{"formula": "In2PI", "sg": "P-6m2", "case": "at 1 GPa", "xc": "rev-vdW-DF2", "remark": "doubtful: the gap is so narrow that the bands may be inverted", "conduction-band effective mass [m_e]": 0.58}
{"formula": "ordered Cd₀.₇₅Hg₀.₂₅Se₀.₅Te₀.₅", "sg": "Pmm2", "xc": "MACE-MPA-0 (machine-learned potential)", "Hill-averaged shear modulus GH [GPa]": 13.01, "E_VRH [GPa]": 34.89, "Hill-averaged Poisson ratio": 0.341, "polycrystalline P-wave velocity [km/s]": 3.026, "speed of sound (shear waves, polycrystal) [km/s]": 1.488, "θD from the mean sound velocity [K]": 154.2}